Calculations on the reaction Cu(acac)2* + O* → Cu(acac)* + CH3C(O)2CHC(CH3)O* on Cu(111) (acac: acetylacetonate) with rev-vdW-DF2 (remark: this method puts whole depositions too far uphill) yield a ΔE of reaction with adsorbates at infinite separation of 0.25 eV. With rev-vdW-DF2//r2SCAN+rVV10, we obtain for the reaction [CH3O3S]* + Hf(NMe2)4 → NMe2* + [CH3O3S]Hf(NMe2)3 (Hf(NMe2)4 = tetrakis(dimethylamido)hafnium) at a full inhibitor layer of methanesulfonic acid (bound by MeSO3H + OH* → CH3SO3* + H2O; 3.4 per nm²) on amorphous SiO$_{2}$ with 4.1×10¹⁴ OH/cm² (simulation cell cross-section 1.45 nm²) (remark: not checked against measurements; one patch of a glass that a learned potential made; the slab has a lower form) a ΔE, separated reactants → adsorbed products of -1.33 eV. Calculations on the reaction MoH2(EtCp)2* → MoH(EtCp)2* + H* on Mo(110) with rev-vdW-DF2 (remark: this method puts whole depositions too far uphill) yield a ΔE of reaction with adsorbates at infinite separation of -0.23 eV. With optB88-vdW//rev-vdW-DF2, we obtain for the dissociation of adsorbed COOH into adsorbed COH and O on Ru(0001) (remark: not checked against measurements) a ΔE of reaction with adsorbates at infinite separation of -0.76 eV. Calculations on the loss of one H atom from adsorbed CH$_{3}$CH(CH$_{3}$)NCHCHNC(CH$_{2}$)CH$_{3}$ to the Al/Ni-terminated NiAl(110) surface, leaving CH$_{3}$CH(CH$_{3}$)NCHCHNC(CH)CH$_{3}$* and H* with r2SCAN+rVV10//rev-vdW-DF2 (remark: not checked against measurements) yield a ΔE of reaction with adsorbates at infinite separation of -0.04 eV. Calculations on the reaction (Cp)* → cyclo[CCHCHCHCH]* + H* on Si-terminated tetragonal MoSi2(112) with optB88-vdW//rev-vdW-DF2 (remark: not checked against measurements; the surface itself rearranges) yield a ΔE of reaction with adsorbates at infinite separation of -0.03 eV. With r2SCAN+rVV10//rev-vdW-DF2, we obtain for RhCl$_{2}$* dissociation to RhCl* + Cl* on Si/Rh(111) with 15.9 Si atoms/nm² (cell cross-section 1.01 nm^2) (remark: this method puts whole depositions too far uphill; a bond is so stretched that an adsorbate may be little more than its pieces; the slab's lower magnetic state isn't used) a ΔE of reaction with adsorbates at infinite separation of 0.04 eV. Calculations on the decomposition CH$_{3}$NH* → CH$_{2}$NH* + H* over Al-terminated γ-TiAl(110) with optB88-vdW//rev-vdW-DF2 (remark: not checked against measurements) yield a ΔE of reaction with adsorbates at infinite separation of 0.34 eV. With r2SCAN+rVV10//rev-vdW-DF2, we obtain for the reaction CHNH2* → NH2* + CH* on Si-terminated TiSi(210) (axes b < c < a) (remark: not checked against measurements) a ΔE of reaction with adsorbates at infinite separation of -0.19 eV. With optB88-vdW//rev-vdW-DF2, we obtain for the reaction CCO* → C2* + O* on Co(0001) (remark: not checked against measurements) a ΔE of reaction with adsorbates at infinite separation of 0.12 eV. With rev-vdW-DF2, we obtain for TiI4* → TiI3* + I* on Si/Ti-terminated Ti5Si3(0001) (remark: this method puts whole depositions too far uphill; the program warned about an electronic state) a ΔE of reaction with adsorbates at infinite separation of -2.18 eV. With RPBE//rev-vdW-DF2, we obtain for the reaction HCl* → Cl* + H* on Ni/Si-terminated NiSi(111) precovered with 2.6 Si per nm² (cell cross-section 1.16 nm^2) (remark: not checked against measurements) a ΔE of reaction with adsorbates at infinite separation of -1.30 eV.